{"formula": "Sc4C3", "sg": "#220", "case": "substitutional tantalum impurity at the scandium site (Ta_Sc), 1 in every 16 substituted", "xc": "PET-MAD-S 1.6 (machine-learned potential)", "ΔE_sub [eV]": -0.02}
{"formula": "A15 Nb3Te", "case": "substitutional nitrogen impurity at the tellurium site (N_Te), 1 in every 8 substituted", "xc": "r2SCAN+SOC", "ΔE_sub [eV]": 2.65}
{"formula": "GaAl2Sb3", "sg": "#3", "case": "substitutional lead impurity at the gallium site (Pb_Ga), 1 in every 4 substituted", "xc": "PET-OMAD-S (machine-learned potential)", "ΔE_sub [eV]": 0.88}
{"formula": "Nb2C", "sg": "#164", "case": "substitutional lead impurity at the niobium site (Pb_Nb), 1 in every 18 substituted", "xc": "PET-OMAD-S (machine-learned potential)", "ΔE_sub [eV]": 3.56}
{"formula": "ordered CdS0.25Se0.75", "sg": "#25", "case": "substitutional chlorine impurity at the sulfur site (Cl_S), 1 in every 4 substituted", "xc": "SevenNet-l3i5 (machine-learned potential)", "ΔE_sub [eV]": -0.49}
{"formula": "SnSi3", "sg": "P-4m2", "case": "Bi substituting for Sn (site 2 of 2), 1 in 6", "xc": "r2SCAN+SOC", "ΔE_sub [eV]": 1.24}
{"formula": "Ga8Te4SeS3", "sg": "#6", "case": "substitutional bismuth impurity at the tellurium site (Bi_Te) (site 4 of 4), 1 in every 8 substituted", "xc": "rVV10", "remark": "doubtful", "ΔE_sub [eV]": 1.19}
{"formula": "TiMo3Te8", "sg": "#25", "case": "substitutional iodine impurity at the tellurium site (I_Te) (site 3 of 4), 1 in every 16 substituted", "xc": "DFT (LDA)", "remark": "doubtful: it includes the strain energy of another functional's geometry", "ΔE_sub [eV]": -0.92}
{"formula": "orthorhombic SnS", "sg": "#62", "case": "substitutional selenium impurity at the sulfur site (Se_S), 1 in every 16 substituted", "xc": "DFT-r2SCAN", "ΔE_sub [eV]": 0.14}
{"formula": "Pt2NiGa", "sg": "#123", "case": "substitutional aluminum impurity at the gallium site (Al_Ga), 1 in every 8 substituted", "xc": "MACE-MPA-0 (machine-learned potential)", "ΔE_sub [eV]": -0.96}
{"formula": "FeCo2NiSe6", "sg": "R3", "case": "Cd substituting for Co (site 1 of 2), 1 in 6", "xc": "DFT-PBEsol", "ΔE_sub [eV]": 0.82}
{"formula": "baddeleyite-type TaNO", "case": "substitutional yttrium impurity at the tantalum site (Y_Ta), 1 in every 8 substituted", "xc": "DFT (LDA)", "remark": "doubtful: it includes the strain energy of another functional's geometry", "ΔE_sub [eV]": 2.17}